Relaxed structures from a DFT study of interstitial Al at the perfect 60° dislocation in Si (Fd-3m)

They can include metastable forms and reference structures, such as a clean host or a free molecule. Learned potentials proposed many of the starting structures, and made any amorphous part.

The defect in the dipole's cell (AlSi576, charge +3), relaxed in r2SCAN:
577
Lattice="18.2425 -18.9558 -1.0481 21.6862 18.9558 0.6063 0 0 15.3992" pbc="T T T"
Si 23.799 -0.419 -0.163
Si 17.622 -2.761 -0.063
Si 25.93 0.439 -0.146
Si 19.826 -16.202 0.01
Si 22.11 -15.403 0.022
Si 15.469 -3.598 0.002
Si 22.094 -3.567 -0.029
Si 24.304 -2.751 -0.002
Si 15.479 -15.437 0.059
Si 15.637 -13.085 0.132
Si 22.276 -13.034 0.072
Si 17.843 -12.255 0.086
Si 24.549 -12.271 0.114
Si 17.89 -9.894 0.105
Si 24.595 -9.876 0.111
Si 20.101 -9.09 0.081
Si 13.498 -6.835 0.142
Si 20.046 -6.726 0.05
Si 26.842 -6.652 0.129
Si 15.641 -5.951 0.081
Si 22.258 -5.932 0.052
Si 11.3 -3.173 0.139
Si 13.541 -9.154 0.17
Si 26.851 -9.077 0.172
Si 29.097 -5.767 0.195
Si 29.095 -3.314 0.16
Si 11.341 -9.885 0.34
Si 10.894 -0.925 0.328
Si 31.539 -2.64 0.354
Si 9.131 -6.141 0.476
Si 38.808 -0.43 0.516
Si 32.229 -0.332 0.45
Si 34.507 0.394 0.517
Si 6.916 -6.786 0.602
Si 9.147 -3.857 0.593
Si 34.945 2.728 0.724
Si 5 -2.743 0.757
Si 30.794 3.84 0.891
Si 33.026 6.765 0.874
Si 5.439 -0.408 0.969
Si 7.712 0.315 1.038
Si 1.153 0.409 0.974
Si 30.81 6.125 0.999
Si 8.401 2.624 1.135
Si 28.599 9.864 1.132
Si 29.056 0.876 1.251
Si 28.645 3.137 1.316
Si 10.842 3.293 1.344
Si 10.841 5.746 1.299
Si 26.443 6.798 1.306
Si 13.088 9.059 1.319
Si 26.403 9.121 1.291
Si 24.307 13.066 1.345
Si 17.674 5.912 1.435
Si 24.293 5.933 1.391
Si 13.094 6.634 1.363
Si 19.887 6.707 1.433
Si 19.836 9.072 1.401
Si 15.344 9.86 1.376
Si 22.048 9.876 1.373
Si 22.1 12.237 1.395
Si 15.394 12.255 1.373
Si 17.669 13.015 1.414
Si 24.468 15.418 1.422
Si 15.619 2.727 1.499
Si 22.301 2.743 1.544
Si 17.829 3.546 1.52
Si 24.452 3.581 1.476
Si 17.841 15.383 1.466
Si 20.126 16.184 1.476
Si 13.973 -0.452 1.675
Si 20.522 -0.418 1.734
Si 16.114 0.39 1.667
Si 22.696 0.4 1.747
Si 27.166 -0.315 1.786
Si 18.757 -15.403 1.943
Si 18.747 -3.57 1.879
Si 14.374 -2.802 1.919
Si 20.934 -2.765 1.873
Si 16.521 -16.242 1.965
Si 18.931 -13.042 2.002
Si 21.169 -12.241 1.997
Si 21.22 -9.872 2.007
Si 16.797 -9.101 2.034
Si 23.458 -9.084 2.025
Si 16.736 -6.746 2.009
Si 23.417 -6.705 1.989
Si 18.922 -5.931 1.966
Si 25.652 -5.891 2.03
Si 12.36 -3.907 2.046
Si 25.536 -3.508 1.955
Si 27.78 -2.625 2.018
Si 14.579 -12.265 2.063
Si 14.613 -9.928 2.093
Si 27.975 -9.921 2.116
Si 30.231 -6.623 2.144
Si 12.437 -6.188 2.117
Si 32.521 -5.886 2.246
Si 10.239 -9.163 2.3
Si 32.646 -3.5 2.286
Si 34.993 -2.768 2.348
Si 31.197 0.702 2.293
Si 10.232 -6.864 2.365
Si 35.508 -0.438 2.437
Si 5.869 -5.964 2.547
Si 8.133 -2.947 2.549
Si 37.775 0.376 2.452
Si 5.947 -3.639 2.654
Si 33.961 3.613 2.665
Si 10.848 -0.892 2.773
Si 31.758 2.936 2.755
Si 34.059 5.942 2.772
Si 2.197 -0.399 2.901
Si 4.482 0.406 2.937
Si 8.571 -0.664 2.959
Si 4.956 2.744 2.997
Si 29.716 6.83 2.968
Si 29.699 9.131 3.032
Si 7.301 3.468 3.062
Si 7.421 5.859 3.096
Si 27.546 6.054 3.223
Si 9.71 6.6 3.201
Si 11.964 9.9 3.226
Si 25.313 9.925 3.212
Si 12.147 2.628 3.324
Si 27.635 3.733 3.332
Si 14.284 5.878 3.309
Si 16.519 6.691 3.347
Si 23.189 6.726 3.314
Si 16.482 9.071 3.31
Si 23.137 9.081 3.291
Si 18.721 9.856 3.326
Si 18.777 12.225 3.337
Si 25.351 12.254 3.254
Si 21.017 13.026 3.329
Si 25.553 2.79 3.415
Si 14.395 3.496 3.388
Si 21.005 5.914 3.364
Si 21.199 15.387 3.392
Si 23.441 16.219 3.372
Si 12.69 0.311 3.503
Si 18.989 2.746 3.467
Si 21.174 3.555 3.451
Si 17.218 -0.422 3.635
Si 19.384 0.399 3.634
Si 23.9 -0.401 3.692
Si 26.061 0.476 3.695
Si 15.481 -3.601 3.847
Si 22.101 -3.559 3.819
Si 17.632 -2.765 3.794
Si 24.318 -2.746 3.847
Si 19.822 -16.2 3.86
Si 15.469 -15.437 3.897
Si 22.104 -15.396 3.871
Si 22.273 -13.029 3.922
Si 17.842 -12.256 3.934
Si 20.102 -9.088 3.93
Si 20.048 -6.722 3.897
Si 15.642 -5.955 3.937
Si 22.262 -5.927 3.899
Si 11.221 -2.992 3.851
Si 15.633 -13.081 3.971
Si 24.546 -12.267 3.961
Si 17.89 -9.893 3.954
Si 24.593 -9.874 3.959
Si 13.547 -9.183 4.049
Si 26.849 -9.077 4.02
Si 13.513 -6.873 4.046
Si 26.839 -6.653 3.977
Si 29.091 -5.768 4.039
Si 29.083 -3.319 3.994
Si 11.341 -9.904 4.195
Si 31.512 -2.651 4.193
Si 32.095 -0.325 4.214
Si 9.141 -6.093 4.314
Si 34.425 0.4 4.33
Si 6.927 -6.757 4.445
Si 9.14 -3.797 4.419
Si 38.808 -0.433 4.369
Si 5.024 -2.745 4.623
Si 34.93 2.727 4.556
Si 33.02 6.745 4.73
Si 1.135 0.414 4.818
Si 30.807 3.793 4.754
Si 5.541 -0.42 4.859
Si 30.805 6.088 4.855
Si 7.883 0.295 4.976
Si 8.435 2.63 4.996
Si 28.602 9.892 4.978
Si 26.423 6.859 5.115
Si 26.396 9.169 5.121
Si 10.857 3.302 5.203
Si 10.847 5.751 5.154
Si 24.294 5.945 5.236
Si 13.098 6.638 5.215
Si 13.089 9.062 5.171
Si 15.345 9.858 5.228
Si 22.049 9.876 5.224
Si 15.396 12.25 5.226
Si 22.102 12.238 5.247
Si 24.314 13.06 5.204
Si 15.608 2.727 5.346
Si 28.712 3.003 5.275
Si 24.446 3.591 5.323
Si 17.671 5.909 5.287
Si 19.885 6.704 5.284
Si 19.837 9.07 5.253
Si 17.669 13.012 5.264
Si 17.842 15.377 5.315
Si 24.484 15.416 5.284
Si 20.123 16.181 5.324
Si 22.3 2.75 5.39
Si 17.825 3.54 5.369
Si 13.84 -0.498 5.497
Si 16.008 0.378 5.501
Si 20.551 -0.414 5.57
Si 22.719 0.408 5.57
Si 18.756 -3.571 5.733
Si 20.943 -2.762 5.724
Si 27.224 -0.337 5.669
Si 16.508 -16.237 5.811
Si 18.75 -15.406 5.793
Si 21.167 -12.243 5.849
Si 23.416 -6.706 5.839
Si 18.932 -5.93 5.817
Si 12.287 -3.738 5.808
Si 25.536 -3.513 5.805
Si 14.376 -2.806 5.757
Si 18.927 -13.044 5.853
Si 14.596 -12.278 5.918
Si 21.218 -9.873 5.858
Si 16.804 -9.098 5.885
Si 23.457 -9.087 5.876
Si 16.746 -6.742 5.86
Si 12.389 -6.062 5.933
Si 25.651 -5.895 5.881
Si 27.784 -2.647 5.869
Si 14.631 -9.951 5.953
Si 27.975 -9.916 5.965
Si 30.23 -6.615 5.992
Si 10.243 -9.144 6.14
Si 32.52 -5.878 6.093
Si 32.645 -3.49 6.125
Si 10.223 -6.843 6.204
Si 34.99 -2.764 6.192
Si 31.37 0.652 6.205
Si 35.468 -0.428 6.257
Si 37.754 0.38 6.29
Si 29.08 0.892 6.282
Si 5.886 -5.957 6.404
Si 8.194 -2.946 6.423
Si 5.991 -3.628 6.519
Si 34.003 3.62 6.522
Si 31.818 2.931 6.613
Si 34.075 5.946 6.625
Si 2.175 -0.396 6.73
Si 4.442 0.417 6.746
Si 4.954 2.749 6.838
Si 29.711 6.851 6.805
Si 8.772 -0.72 6.916
Si 7.3 3.483 6.902
Si 7.42 5.869 6.941
Si 29.704 9.15 6.872
Si 27.505 6.179 7.041
Si 9.709 6.607 7.049
Si 27.573 3.898 7.097
Si 23.141 9.085 7.143
Si 11.963 9.906 7.076
Si 25.326 9.911 7.077
Si 25.367 12.248 7.114
Si 12.15 2.598 7.183
Si 25.559 2.806 7.25
Si 14.391 3.487 7.241
Si 14.281 5.872 7.162
Si 21.011 5.914 7.215
Si 16.516 6.687 7.198
Si 23.195 6.731 7.165
Si 16.48 9.067 7.162
Si 18.719 9.854 7.176
Si 18.774 12.222 7.188
Si 21.013 13.023 7.179
Si 21.191 15.384 7.24
Si 23.428 16.221 7.214
Si 18.991 2.747 7.315
Si 21.178 3.553 7.302
Si 17.214 -0.418 7.448
Si 12.753 0.286 7.425
Si 23.843 -0.398 7.539
Si 19.392 0.399 7.46
Si 25.982 0.47 7.51
Si 17.623 -2.76 7.636
Si 19.825 -16.203 7.709
Si 22.109 -15.403 7.722
Si 20.05 -6.721 7.75
Si 15.47 -3.597 7.701
Si 22.106 -3.557 7.671
Si 24.32 -2.737 7.696
Si 15.48 -15.437 7.76
Si 15.638 -13.085 7.832
Si 22.276 -13.033 7.772
Si 17.844 -12.254 7.786
Si 24.549 -12.269 7.813
Si 17.892 -9.892 7.805
Si 24.595 -9.874 7.811
Si 20.104 -9.087 7.781
Si 13.499 -6.834 7.841
Si 26.843 -6.649 7.827
Si 15.642 -5.95 7.781
Si 22.264 -5.924 7.751
Si 11.3 -3.172 7.838
Si 13.542 -9.153 7.869
Si 26.851 -9.075 7.872
Si 29.095 -5.76 7.895
Si 29.096 -3.305 7.851
Si 11.342 -9.884 8.039
Si 10.894 -0.924 8.029
Si 31.537 -2.65 8.05
Si 32.219 -0.347 8.124
Si 9.132 -6.139 8.176
Si 38.804 -0.428 8.213
Si 34.497 0.391 8.218
Si 6.917 -6.783 8.303
Si 9.148 -3.855 8.294
Si 34.947 2.726 8.42
Si 5 -2.743 8.457
Si 30.809 3.838 8.571
Si 33.028 6.766 8.571
Si 5.44 -0.408 8.668
Si 7.712 0.315 8.738
Si 1.15 0.409 8.672
Si 29.062 0.918 8.71
Si 30.812 6.125 8.691
Si 8.401 2.624 8.834
Si 28.599 9.868 8.832
Si 28.651 3.163 8.992
Si 10.842 3.294 9.043
Si 10.841 5.747 8.999
Si 26.434 6.821 9.014
Si 13.087 9.062 9.019
Si 26.399 9.139 9
Si 24.307 13.066 9.046
Si 17.674 5.912 9.135
Si 24.291 5.941 9.091
Si 13.094 6.636 9.063
Si 19.886 6.707 9.132
Si 19.837 9.072 9.101
Si 15.344 9.86 9.077
Si 22.048 9.876 9.073
Si 22.1 12.237 9.095
Si 15.393 12.255 9.076
Si 17.668 13.016 9.114
Si 24.469 15.418 9.123
Si 15.619 2.727 9.198
Si 22.302 2.747 9.245
Si 17.828 3.546 9.218
Si 24.452 3.589 9.168
Si 17.839 15.384 9.164
Si 20.124 16.184 9.175
Si 13.973 -0.452 9.373
Si 20.531 -0.415 9.431
Si 16.113 0.39 9.365
Si 22.709 0.406 9.439
Si 27.228 -0.292 9.492
Si 18.758 -15.402 9.643
Si 18.749 -3.569 9.578
Si 14.374 -2.802 9.619
Si 20.937 -2.762 9.571
Si 16.522 -16.24 9.666
Si 18.932 -13.04 9.702
Si 21.171 -12.238 9.696
Si 21.223 -9.868 9.706
Si 16.797 -9.101 9.734
Si 23.462 -9.078 9.725
Si 16.737 -6.746 9.708
Si 23.424 -6.696 9.688
Si 18.923 -5.93 9.665
Si 25.661 -5.88 9.73
Si 12.36 -3.907 9.745
Si 25.549 -3.491 9.655
Si 27.805 -2.616 9.73
Si 14.577 -12.267 9.763
Si 14.612 -9.929 9.792
Si 27.975 -9.92 9.815
Si 30.23 -6.618 9.844
Si 12.437 -6.188 9.817
Si 32.52 -5.882 9.949
Si 10.24 -9.163 9.999
Si 32.645 -3.495 9.986
Si 34.993 -2.766 10.048
Si 31.181 0.709 9.963
Si 10.232 -6.864 10.064
Si 35.506 -0.436 10.136
Si 5.869 -5.964 10.248
Si 8.132 -2.946 10.249
Si 37.773 0.377 10.152
Si 5.947 -3.638 10.355
Si 31.756 2.94 10.45
Si 33.964 3.607 10.363
Si 10.848 -0.892 10.473
Si 34.057 5.938 10.47
Si 2.196 -0.398 10.599
Si 4.482 0.407 10.636
Si 8.571 -0.663 10.659
Si 4.957 2.744 10.696
Si 29.72 6.83 10.663
Si 29.7 9.132 10.73
Si 7.301 3.468 10.761
Si 7.422 5.859 10.795
Si 27.55 6.064 10.922
Si 9.71 6.601 10.9
Si 11.963 9.903 10.926
Si 25.311 9.929 10.922
Si 12.147 2.628 11.023
Si 27.638 3.74 11.014
Si 14.284 5.878 11.008
Si 16.519 6.69 11.047
Si 23.187 6.727 11.016
Si 16.482 9.07 11.011
Si 23.136 9.082 10.993
Si 18.721 9.856 11.026
Si 18.777 12.225 11.036
Si 25.35 12.257 10.96
Si 21.017 13.026 11.029
Si 25.55 2.805 11.114
Si 14.394 3.496 11.087
Si 21.17 3.556 11.15
Si 21.002 5.915 11.064
Si 21.198 15.387 11.091
Si 23.441 16.219 11.072
Si 12.691 0.311 11.203
Si 18.986 2.746 11.165
Si 17.216 -0.423 11.332
Si 19.383 0.399 11.328
Si 23.884 -0.406 11.398
Si 26.051 0.487 11.398
Si 15.48 -3.603 11.546
Si 22.102 -3.557 11.518
Si 17.631 -2.766 11.492
Si 24.32 -2.746 11.548
Al 28.972 0.59 11.525
Si 19.824 -16.199 11.56
Si 15.473 -15.432 11.598
Si 22.105 -15.395 11.57
Si 22.274 -13.029 11.621
Si 17.844 -12.254 11.633
Si 20.104 -9.087 11.629
Si 20.05 -6.721 11.596
Si 15.641 -5.958 11.636
Si 22.264 -5.925 11.599
Si 11.221 -2.993 11.551
Si 15.635 -13.078 11.671
Si 24.547 -12.265 11.66
Si 17.891 -9.892 11.653
Si 24.594 -9.873 11.659
Si 13.543 -9.188 11.748
Si 26.85 -9.076 11.72
Si 13.511 -6.876 11.746
Si 26.841 -6.651 11.677
Si 29.093 -5.766 11.745
Si 29.091 -3.31 11.704
Si 11.337 -9.912 11.894
Si 31.514 -2.636 11.895
Si 32.108 -0.302 11.909
Si 9.14 -6.095 12.014
Si 34.445 0.411 12.04
Si 6.926 -6.759 12.145
Si 9.139 -3.798 12.119
Si 38.811 -0.433 12.066
Si 5.024 -2.744 12.323
Si 34.934 2.735 12.261
Si 30.797 3.783 12.447
Si 33.015 6.735 12.429
Si 1.137 0.415 12.516
Si 5.541 -0.419 12.559
Si 30.797 6.081 12.555
Si 7.883 0.295 12.675
Si 8.435 2.63 12.695
Si 28.602 9.888 12.677
Si 26.427 6.846 12.822
Si 26.398 9.16 12.825
Si 28.721 2.924 12.943
Si 10.857 3.301 12.902
Si 10.848 5.751 12.853
Si 24.292 5.941 12.936
Si 13.098 6.637 12.914
Si 13.089 9.062 12.87
Si 15.345 9.859 12.928
Si 22.048 9.876 12.925
Si 22.102 12.238 12.947
Si 15.396 12.251 12.926
Si 24.312 13.063 12.906
Si 15.607 2.726 13.045
Si 24.439 3.586 13.029
Si 17.67 5.908 12.986
Si 19.884 6.704 12.985
Si 19.836 9.071 12.953
Si 17.669 13.012 12.964
Si 17.842 15.378 13.015
Si 24.483 15.418 12.985
Si 20.124 16.181 13.023
Si 22.291 2.749 13.088
Si 17.823 3.539 13.069
Si 13.839 -0.5 13.196
Si 16.008 0.377 13.199
Si 20.537 -0.419 13.266
Si 22.7 0.407 13.272
Si 18.752 -3.573 13.432
Si 20.938 -2.765 13.422
Si 27.211 -0.35 13.432
Si 16.51 -16.237 13.511
Si 18.752 -15.406 13.493
Si 21.167 -12.243 13.548
Si 23.414 -6.708 13.539
Si 18.93 -5.933 13.516
Si 12.286 -3.741 13.507
Si 25.529 -3.518 13.51
Si 14.374 -2.808 13.456
Si 18.928 -13.044 13.552
Si 14.594 -12.28 13.618
Si 21.218 -9.874 13.557
Si 16.802 -9.099 13.584
Si 23.456 -9.088 13.575
Si 16.745 -6.744 13.559
Si 12.387 -6.065 13.632
Si 25.649 -5.899 13.581
Si 27.78 -2.663 13.582
Si 14.629 -9.953 13.653
Si 27.976 -9.916 13.664
Si 30.233 -6.617 13.693
Si 10.24 -9.151 13.839
Si 32.521 -5.872 13.791
Si 32.647 -3.48 13.828
Si 10.221 -6.848 13.903
Si 34.995 -2.762 13.892
Si 31.378 0.661 13.924
Si 35.483 -0.428 13.962
Si 37.764 0.379 13.99
Si 5.886 -5.958 14.103
Si 8.193 -2.946 14.123
Si 5.991 -3.629 14.218
Si 29.088 0.843 14.212
Si 33.997 3.619 14.226
Si 31.802 2.946 14.327
Si 34.072 5.945 14.327
Si 2.176 -0.394 14.429
Si 4.442 0.418 14.445
Si 4.955 2.75 14.537
Si 29.709 6.84 14.507
Si 8.772 -0.72 14.616
Si 7.301 3.483 14.601
Si 7.42 5.869 14.64
Si 29.7 9.141 14.571
Si 27.515 6.125 14.731
Si 9.709 6.607 14.749
Si 27.578 3.829 14.796
Si 23.142 9.082 14.843
Si 11.965 9.905 14.776
Si 25.327 9.908 14.777
Si 25.367 12.246 14.813
Si 12.15 2.597 14.882
Si 14.392 3.485 14.941
Si 14.281 5.87 14.861
Si 21.01 5.914 14.914
Si 16.516 6.686 14.898
Si 23.196 6.728 14.866
Si 16.48 9.066 14.861
Si 18.718 9.854 14.876
Si 18.774 12.222 14.887
Si 21.012 13.024 14.879
Si 21.191 15.384 14.94
Si 23.427 16.223 14.914
Si 18.989 2.745 15.015
Si 25.543 2.78 14.955
Si 21.175 3.553 15.004
Si 17.211 -0.419 15.148
Si 12.754 0.285 15.125
Si 19.388 0.397 15.16
